DFT results

Within r²SCAN, the (101) surface of CaRhIn in Pnma (ending in CaRh over Ca) is found to have an outer atoms move out from slab middle (Rh) of -0.19 Å and an outer atoms move out from slab middle (Ca) of 0.01 Å. The La-Ga pair (LaZr–GaHf) in hafnium zirconium oxide HfZrO4 in Pc (ordered alloy) was studied in HSE06 (remark: some electrons of Ga_Hf–La_Zr(-4) may be the host's own; the host may rearrange around Ga_Hf–La_Zr(-4)), where its transition level above valence band (-2/-4) equals 5.44 eV and its transition level below conduction band (-2/-4) equals 0.14 eV. the bismuth protactinium selenide BiPaSe4 in P2/m was studied in HSE06, where its theoretical layer band gap equals 2.16 eV. The (10-1) facet of Y-Pd-Au compound Y2PdAu in P21/m (Au termination above Y) was studied in r²SCAN, where its work function equals 3.23 eV. the FeSnP2O8 (010) surface in P21/m (2 O termination above FeSnP2O4, from the bulk band edges) was studied in r²SCAN+U, where its ionization energy equals 6.60 eV. Within r²SCAN, the (101) facet of Ca-La-Mg compound CaLaMg in P4/nmm (CaLa termination above CaLa) is found to have a work function of 2.83 eV. The (11-1) surface of BaCaCuO3 in C2/m (ending in Ca over 2 O, from the bulk band edges) was studied in r²SCAN, where its ionization energy equals 3.43 eV. Within r²SCAN with HSE06 band edges, substitutional F on the Se site (FSe) in Ba2B4Se13 in P21/c (at (0.46, 0.23, 0.94) on a 4e lattice site) is found to have a zero phonon line (electron capture at charge 0) of 1.35 eV, a relaxation energy (electron capture at charge 0) of 0.63 eV, a mean phonon energy (electron capture at charge 0) of 27 meV, a lower bound on the Huang Rhys factor (electron capture at charge 0) of 23.0, a classical barrier to nonradiative capture (electron capture at charge 0) of 0.21 eV and an emission peak if radiative (electron capture at charge 0) of 0.72 eV. The H-vacancy pair (H_i–Va_N) in sinoite (Si2N2O) was studied in HSE06 (remark: v_N–H_i(0) can rearrange into a lower defect; v_N–H_i can rearrange into a lower defect), where its metastable transition level above valence band (+1/0) equals 1.11 eV, its metastable transition level below conduction band (+1/0) equals 5.50 eV, its metastable transition level above valence band (0/-1) equals 5.44 eV and its metastable transition level below conduction band (0/-1) equals 1.17 eV. Within r²SCAN+rVV10, a substitutionally disordered alloy of InAs0.378P0.622 in F-43m is found to have a mixing energy of 3.7 meV/atom, an interaction parameter of 0.032 eV per shared site, a density of 5.10 g/cm³ and a volume above Vegard's law of -0.1 %. Within HSE06, the H-Zn pair (H_i–Zn_Al) in corundum (Al2O3) is found to have a transition level above valence band (+2/+1) of 0.37 eV, a transition level below conduction band (+2/+1) of 7.73 eV, a transition level above valence band (+1/0) of 0.55 eV, a transition level below conduction band (+1/0) of 7.56 eV, a transition level above valence band (0/-2) of 6.03 eV and a transition level below conduction band (0/-2) of 2.07 eV. Within r²SCAN, the (101) facet of Ba-Sr-Zn compound BaSrZn in I4mm (half a layer of Sr termination above Zn and, on the other side, half a layer of Sr termination above Ba) is found to have a mean surface energy of 0.57 J/m² and a mean tensile surface stress averaged over directions of 0.1 N/m.